Simulation summary

Task: estimate the HSE06 ΔSCF on r²SCAN geometries result for an In atom (with a share of the trapped electrons; neighbours O at 2.04, 2.12 and 2.29 Å; nearest metal In at 3.03 Å; 1.57 Å from the defect) at an O vacancy (charge 0; the missing O was bonded to 3 In; nearest metals In at 1.6 Å, In at 1.9 Å, In at 2.1 Å, In at 3.6 Å and In at 3.6 Å) in amorphous In-Zn-O with In:Zn = 5:1 (remark: not checked against measurements; a learned potential made the glass).
Answer: In 3d core-level shift (CLS) from the mean In binding energy in the pristine film 0.04 eV

Task: estimate the r²SCAN on HSE06 geometries result for the Nb(Hf)–La(Hf) center in monoclinic hafnium oxide (charge -1, spin 1/2, about C1 symmetry, nucleus: Hf with 7 O at 2.06 to 2.26 Å, 3.42 Å from the atom with the most spin).
Answer: spin density integrated over the atom's Voronoi cell 0.007 electrons

Task: estimate the DFT-r2SCAN result for nickel at the Σ13 (320)[001] symmetric tilt boundary of face-centered cubic Cu (one impurity atom per 0.69 nm²) (remark: only its sign was checked against measurements).
Answer: Rice-Wang ΔW_sep per solute, most favorable free-surface site on either side of the fracture (< 0 embrittling) 0.01 eV and change in work of separation per unit area (solute at its most stable site on either fracture surface) 0.00 J/m²

Task: estimate the DFT-PBEsol result for Ta diffusion along the bcc Mo Σ5[001](310) STGB (remark: the same calculation in r2SCAN missed its lab check).
Answer: migration energy of the substitutional tantalum–molybdenum vacancy complex along [001] 1.82 eV and migration energy of the substitutional tantalum–molybdenum vacancy complex along [13̄0] 1.83 eV

Q: What does DFT-r2SCAN give for a free-standing 0.43 nm thick (111) film of IrAl in Pm-3m (5 atomic layers, both faces Al-terminated, 300 K, current along [10-1]) (remark: not checked against measurements)?
A: The ballistic Landauer conductance per width is 3.57 G₀/nm, the ballistic conductance per unit area is 0.640 ×10¹⁵ S/m², the ballistic conductance per unit area relative to bulk is 2.09 and the conductivity relative to bulk at the same constant relaxation time is 1.06.

Q: What does r²SCAN-D4//ωB97X-D3(BJ) give for the gas-phase reaction between ZrF₄ and GeH₃ yielding ZrF₃ and GeH₃F by abstraction (remark: the same calculation in ωB97M-V missed its lab check on transition metals' reaction enthalpies)?
A: The reaction enthalpy ΔH_r (298 K) is 130.1 kJ mol⁻¹.

Task: estimate the PBEsol ΔSCF on r²SCAN geometries result for the Y(Ge)–P(Ge) center in α-quartz germanium dioxide in P3₁21, #152 (charge 0, atom: Y with 4 O at 2.08 to 2.20 Å, part of the defect) (remark: such values missed their lab check, which had only other elements).
Answer: Y 3d XPS chemical shift vs. Y on the Ge site (q = -1) 0.93 eV

Task: estimate the LC-ωPBE-D3(BJ)/SMD//B3LYP-D4 result for aq. H₂O₂ oxidation of Cd(OH)(H₂O)₂-SeH (Cd-Se bond, CdSe cluster model) (multistep oxidation in 1 M etchant with 3 extra explicit solvent waters) (remark: this method missed its lab check; the metal has fewer neighbors than in many solids, so may react far more easily than its film; the metal may hold too few waters; ωB97M-V's barriers on metals are below measured ones).
Answer: ΔG‡(25 °C, largest rise from reactants or any earlier minimum) 140.7 kJ mol⁻¹ and log₁₀(k_TST/s⁻¹) per bond (25 °C, [etchant] = 1 M) -11.9

Q: What does transition-state theory on r²SCAN+rVV10 give for the reaction La-O + NH3 → La-NH2 + H-O of one molecule with one La-O bond in a-La₂O₃ (one representative scissile bond (2.46 Å), attacked La centre bound to 7 O, leaving-group O bound to 4 La at 104°, 106° and 135° to the scissile bond) (remark: not checked against measurements; a learned potential made the glass; other bonds change too; may be several orders of magnitude too high; the search is unsure in glasses with a metal; includes the molecule's move from another atom, where it may react more easily; the attacked bond doesn't fully break; no tunnelling or back reaction)?
A: The common logarithm of the rate constant in s⁻¹ at T = 25 °C, given a molecule neighboring the bond is -4.3.

Q: What does DFT-r2SCAN give for Si substituted for Mo at the coincidence interface of tetragonal MoSi₂(110) and the Ru(0001) surface (antisite density one per 1.24 nm², 7:19 coincidence cell, 4.2° rotation, Ru strained by 1.6% and 1.3%) (remark: not checked against measurements; an idealized interface, with no sites tried inside the Ru; a lower structure may exist; a lower, rearranged form isn't counted; the conductor would break within itself first)?
A: The free-surface segregation energy from a substitutional site in bulk MoSi2 (negative if bound) (antisite atom on the Ru fracture surface) is -5.23 eV.

Task: estimate the DFT-r2SCAN result for Re on Si's site in ZrSiO4 in I41/amd (remark: this charge state isn't settled).
Answer: rhenium Bader net charge at a total defect charge of -1 1.70 e

Q: What does PBEsol on HSE06 geometries give for the Vac(P)–Si(In) center in zinc-blende indium phosphide in F4̄3m, #216 (charge +1, spin 1/2, about Cs symmetry, nucleus: In with 4 P at 2.54 to 2.61 Å, 4.03 Å from the atom with the most spin, mean of 2 alike)?
A: The spin density integrated over the atom's Voronoi cell is 0.029 electrons.